| formula | symmetry | system | method | volume [Å³/atom] |
|---|---|---|---|---|
| W3Nb | Pm-3m | - | PBEsol | 16.5 |
| tetragonal AlB2N3 | I-4m2, No. 119 | (001)-plane biaxial strain: -1.6% | revPBE | 7.3 |
| rhombohedral InBNAs | R3m, No. 160 | - | PBEsol | 13.3 |
| rhombohedral MgGeAs2 (magnesium germanium diarsenide) | R-3m, No. 166 | - | PBEsol | 19.8 |